the second transition state in the aqueous cleavage of the W-O bond of WO2(OH)-OWO2OH (a cluster model of WO3) by H3PO4 (1 further explicit water, etchant at 1 mol/L, a path on which the metal first binds the new group; at this point: W-O forms) was studied in B3LYP-D4/C-PCM, where its r(W–O_leaving) equals 1.895 Å, its magnitude of the imaginary vibrational frequency equals 72 cm-1, its W···O distance for the bond being formed equals 2.644 Å and its attack angle relative to the bond to the leaving group equals 85 deg. the first intermediate of W–O bond scission in WO₂(OH)-OWO₂OH (WO₃ cluster model) by HF in water (2 further explicit waters, etchant at 1 mol/L, a path on which the metal first binds the new group; at this point: with the bond whole and a new group other than water on the metal) was studied in B3LYP-D4/C-PCM, where its r(W–O_leaving) equals 1.950 Å, its internuclear separation R(W–F) of the new bond equals 1.923 Å and its angle subtended at the central atom by the added group and the leaving group equals 153 deg. the second transition state in the aqueous cleavage of the W-O bond of WO2(OH)-OWO2OH (a cluster model of WO3) by HO2⁻ (keeping its O-O bond) (3 further explicit waters, etchant at 1 mol/L, a path on which the metal first binds the new group; at this point: W-O breaks) was studied in B3LYP-D4/C-PCM, where its r(W–O_leaving) equals 3.163 Å and its magnitude of the imaginary vibrational frequency equals 49 cm-1. Within ωB97X-D3(BJ), the gas-phase protolysis W(OH)2F4 + H2O → W(OH)3F3 + HF is found to have a length of the newly formed W–O bond in the first product of 1.86 Å, a W–O Mayer bond order in the first product (new bond) of 1.24, a q_Hirshfeld(W) in product 1 of 0.91 e, a r(H–F) for the bond formed in the second product of 0.93 Å and a H–F Mayer bond order in the second product (new bond) of 0.97.